Simulation summary

Q: What does HSE give for CsEu(CO3)2 (space group C2/c, no. 15)?
A: The calculated band gap Eg is 2.6 eV.

Task: estimate the r²SCAN result for ScHfZn4 (space group F-43m, no. 216).
Answer: Im ε_inter at ħω = 3 eV 8.0 and Im ε_inter at ħω = 5 eV 9.1

Q: What does r²SCAN give for Ti2TaAl (space group Cmcm, no. 63)?
A: The electronic DOS at the Fermi energy is 0.63 per eV per atom.

Task: estimate the r²SCAN result for Cs4Np3O10 (space group I4/mmm, no. 139).
Answer: net magnetic moment μ 0.3 μB/atom

Q: What does r²SCAN+rVV10 give for C18H18Cu3N18Na2O6 (space group P-1, no. 2)?
A: The shortest C–H bond length is 1.08 Å, the dNN(N–N) is 1.15 Å, the shortest C–O bond length is 1.25 Å, the dNN(C–C) is 1.37 Å, the shortest Cu–O bond length is 1.88 Å and the shortest Cu–N bond length is 1.93 Å.

Task: estimate the r²SCAN result for Ag6Zn3Al (space group P21/m).
Answer: intraband plasma frequency 7.17 eV, rms electron group velocity at EF 11.3 ×10⁵ m/s, interconnect figure of merit ρλ 11.4 ×10⁻¹⁶ Ω m², minimum plasma energy ħω_p 6.02 eV, Drude plasma energy (maximum over directions) 8.35 eV and electrical resistivity times electron mean free path (ρ·λ) for transport along the best axis 8.65 ×10⁻¹⁶ Ω m²

Task: estimate the r²SCAN result for hafnium disulphide (space group Fd-3m, no. 227).
Answer: B0 48 GPa
Experimentally, HfS2 (P-3m1) has a bulk modulus of 31.9 GPa.

Task: estimate the HSE result for Sr3TeS2 (space group P-3m1, no. 164).
Answer: calculated band gap Eg 2.3 eV

Q: What does r²SCAN give for ZrFe4In (space group F-43m, no. 216) (remark: metallic, and in good metals electrons carry most of the heat)?
A: The ratio of bulk to shear moduli (K/G) is 2.18, the P-wave velocity VP is 5.01 km s⁻¹, the transverse sound velocity is 2.67 km s⁻¹, the average sound velocity is 2.99 km s⁻¹, the θD is 362 K and the theoretical minimum κL is 0.96 W/(m·K).

Task: estimate the r²SCAN shifted to the HSE06 gap result for FrK2F3 (space group P-3m1, no. 164).
Answer: zero-frequency electronic refractive index 1.49, ion-clamped dielectric constant 2.22, index of refraction n for 589 nm light 1.50, Δn(λ → ∞) 0.014, birefringence at 589 nm 0.014 and Abbe number (νd) 79

Task: estimate the r²SCAN+U result for Li4NiSbO6 (space group C2).
Answer: net magnetic moment μ 0.0 μB/atom

Q: What does r²SCAN+rVV10 give for HfSnS4 (space group P2/m, no. 10)?
A: The shortest Hf–S bond length is 2.54 Å and the shortest Sn–S bond length is 2.55 Å.